r2SCAN+U and HSE06 predicts that MgSc2MoO6 (space group P1) (remark: signs depend on the cell's orientation) has a piezoelectric matrix element d$_{11}$ (strain-charge form) of -0.3 pC/N, a piezoelectric matrix element d$_{12}$ (strain-charge form) of 1.3 pC/N, a piezoelectric matrix element d$_{13}$ (strain-charge form) of -0.4 pC/N, a piezoelectric matrix element d$_{14}$ (strain-charge form) of 2.6 pC/N, a piezoelectric matrix element d$_{15}$ (strain-charge form) of 0.1 pC/N and a piezoelectric matrix element d$_{16}$ (strain-charge form) of 0.1 pC/N.

DFT-r2SCAN gives the cadmium zinc oxide CdZnO$_2$ (space group #36) (remark: signs depend on the cell's orientation) a piezoelectric matrix element d$_{15}$ (strain-charge form) of 20.2 pC/N, a piezoelectric matrix element d$_{24}$ (strain-charge form) of -19.6 pC/N, a piezoelectric matrix element d$_{31}$ (strain-charge form) of 4.9 pC/N, a piezoelectric matrix element d$_{32}$ (strain-charge form) of -10.1 pC/N and a piezoelectric matrix element d$_{33}$ (strain-charge form) of 4.1 pC/N.